{"compound": "MgInAlO4", "space_group": "R3m", "system": "+2.4% uniaxial strain along [0001]", "method": "GGA-PBEsol", "directional harmonic mean hole mass ⟨1/m_h*⟩⁻¹ [m_e]": 2.496, "strain-induced change in total energy [meV atom⁻¹]": 3.775, "applied uniaxial stress (σ > 0 for tension) [GPa]": 4.687}